{"compound": "Cu₄As₆N₁₂O", "space_group": "#217", "system": "external pressure of 3 GPa", "method": "PBEsol+DMFT", "maximum PM-phase persistent d-shell moment [Bohr magnetons]": 0.913, "largest instantaneous d-shell magnetic moment [Bohr magnetons]": 0.969}
{"compound": "TiCr₂Co₉", "space_group": "#123", "method": "PBEsol+DMFT", "maximum PM-phase persistent d-shell moment [Bohr magnetons]": 0.245, "largest instantaneous d-shell magnetic moment [Bohr magnetons]": 2.041, "effective mass enhancement": 1.525}
{"compound": "CuPtCo₂O₄", "space_group": "#13", "system": "external pressure of 4 GPa", "method": "PBEsol+DMFT", "maximum PM-phase persistent d-shell moment [Bohr magnetons]": 0.028, "largest instantaneous d-shell magnetic moment [Bohr magnetons]": 1.043, "effective mass enhancement": 1.030}
{"compound": "Cs₂NaNbOBr₅", "space_group": "#107", "method": "PBEsol+DMFT", "maximum PM-phase persistent d-shell moment [Bohr magnetons]": 0.966, "largest instantaneous d-shell magnetic moment [Bohr magnetons]": 1.632}